DFT results

tetragonal Ti-Co-Al compound Ti2Co3Al [P4/mmm, #123] | DFT (r2SCAN) | a: 2.944 Å | unit-cell edge length c: 8.796 Å
Na4GaI5 [C2/m], (100) surface, 13.1 Å film | hybrid DFT (HSE06) | calculated minimum direct energy gap: 3.669 eV
tetragonal Sc-Hf-Ag compound ScHfAg4 [P4/mmm, #123] | MS1 (remark: doubtful: it includes the strain energy of another functional's geometry) | E_form: -0.26 eV/atom
Hf2MnIr [P4/mmm], (110) surface, 4.5 Å film | hybrid DFT (HSE06) | E_vac − EF: 4.08 eV
tetragonal Ba-Ca-La compound BaCaLa [P4/nmm, #129] | MS1 | near-Fermi-level density of states (DOS, window half-width ≈ 0.4 eV): 1.427 states/eV per atom
tetragonal strontium magnesium palladium germanide Sr2MgPd3Ge4 [P-4m2, #115], neutral Mg-on-Ge antisite defect (site 1 of 3), 30 atoms per supercell, pure elements as reference | optB88-vdW (remark: doubtful: it includes the strain energy of another functional's geometry) | formation energy E_f: -0.21 eV
monoclinic ordered GaP0.5As0.25Sb0.25 [Pm, #6], neutral Ga-on-As antisite defect, 32 atoms per supercell, pure elements as reference | hybrid DFT (HSE06) (remark: doubtful: it includes the strain energy of another functional's geometry) | formation energy E_f: 2.15 eV
trigonal Pb3Se2Te [P-3m1, #164], (11-20) slab, thickness t = 8.8 Å | DFT (r2SCAN) | mean nearest-neighbour (NN) spacing: 2.894 Å | height difference between the highest and lowest nuclei in the film: 7.054 Å | shortest interatomic contact: 2.852 Å
tetragonal titanium niobium germanide Ti4NbGe3 [I4/mcm, #140], (101) slab, thickness t = 9.0 Å | hybrid DFT (HSE06) | calculated electronic band gap: 0.00 eV
monoclinic NbMoS3Se [Pm, #6], two-dimensional crystal, 1-layer | HSE06+D3(BJ) (remark: doubtful: it includes the strain energy of another functional's geometry) | E_form: -0.90 eV/atom
rhombohedral ordered Ga0.2Al0.8P0.4As0.6 [R3m, #160], (11-20) slab, thickness t = 4.0 Å | rMGGAC | ionisation energy: 6.26 eV
tetragonal zirconium tungsten oxide ZrWO4 [I41/amd, #141], substitutional Nb impurity at the Zr site, 1 out of 4 | GAM | substitution energy E_sub: 3.20 eV
Rb4Hg2O [C2/m], (010) surface, 8.5 Å film | r2SCAN+D3(BJ)-ATM (remark: doubtful: the cells may differ in a second way, such as a distortion that only some of them made, so their differences needn't come from the stated change) | ionisation energy: 1.88 eV
WCuAl [P3112], (0001) surface, 6.4 Å film | hybrid DFT (HSE06) | calculated electronic band gap: 0.00 eV
orthorhombic cobalt gallium germanide Co6Ga5Ge [Cmmm, #65], (010) slab, thickness t = 18.1 Å | DFT (PBEsol) | calculated electronic band gap: 0.00 eV
H2PbAlO2F3 [P-1], (010) surface, 11.6 Å film | DFT (PBEsol) | EA: 2.83 eV